Computed values

crystal	system	method	remark	result
amorphous indium-zinc oxide (1:5 In:Zn)	O atom (of a hydroxyl; neighbours Zn at 2.04 Å (which has 4 O), Zn at 2.06 Å (4 O), Zn at 2.09 Å (4 O); H at 0.977 Å; 0.98 Å from the defect) at interstitial H (charge -1; as a hydroxyl; nearest metals Zn at 2.4 Å, Zn at 2.4 Å, Zn at 2.5 Å, Zn at 2.6 Å and Zn at 2.6 Å)	HSE06 ΔSCF on r2SCAN geometries	a learned potential made the glass; it may ionize in a larger cell; metals trap two of the electrons, and in HSE06 such forms are almost never as stable as charge +1; includes a lasting rearrangement of the glass; without the cell's charged background, about 0.2 eV higher per unit of positive charge	O 1s core-level shift (CLS) from the mean O binding energy in the pristine film 1.84 eV
heavily Ga-doped Si3Ge (P-4m2) with 0.521% substitution on the Si sublattice (1.9×10²⁰ cm⁻³)	ordered alloy, periodic array of neutral dopants, site beside 2 Si and 2 Ge, at the undoped r2SCAN lattice, site symmetry mm2, no spin-orbit coupling	r2SCAN	not checked against measurements; another form is close in energy, and other methods may prefer it	dopant-induced VB edge shift (host-core reference) 0.046 eV; remaining spectral weight at the top of the valence band 93 %; proportion of the VBM wavefunction residing on Ga 1.9 %; dopant-induced CB edge shift (host-core reference) 0.015 eV; CBM spectral weight 100 %; CBM weight on Ga 0.3 %
clean Mo(100) surface after addition of 15.2 N/nm²	recoil ejection of N from the surface, kick along the outward normal to the N atom, which has 3 N-Mo bonds to the surface and is outermost, 0.79 nm² cell at 0 K, one trajectory after a recoil of 8.299 eV	r2SCAN molecular dynamics	-	peak restoring force on N 6.38 eV/Å; vertical rise Δz of N at maximum force 0.89 Å; emission angle with respect to the normal at the moment the nitrogen escapes the surface 24 deg; lateral translational energy of N upon detachment from the surface 0.07 eV; substrate kinetic energy as the nitrogen atom escapes from the surface 0.21 eV; largest substrate-atom displacement u_max at the instant the emitted N gets clear 0.16 Å
single N2 molecule in an interstitial position in amorphous 2:1 In-Zn oxide	-	DD-PBE0	a learned potential made the glass; not checked against measurements; a lower hop is often missed; one hop doesn't show how mobile it is	σ of the lowest single-hop migration energy Em of N2 over void-adjacent sites (q = 0) 0.53 eV